Simulation summary

| Formula | Space group | Case | Functional | Remark | Principal ³¹P hyperfine value (smallest in size) [MHz] | Principal ³¹P hyperfine value (middle in size) [MHz] | Principal ³¹P hyperfine value (largest in size) [MHz] |
|---|---|---|---|---|---|---|---|
| zinc-blende GaP | F-43m | vacancy of P next to interstitial H, charge +1, spin 1/2, about Cs symmetry, nucleus: P with 4 Ga at 2.35 to 2.38 Å, 2.37 Å from the atom with the most spin, mean of 2 alike | HSE | this charge is never the stable one; the isotropic part lacks core polarization | 37.8 | 40.3 | 61.5 |